Task: estimate the r²SCAN result for monoclinic Zn₂Hg₃BeSe₆ (Cm).
Answer: conduction-band effective mass 0.05 m₀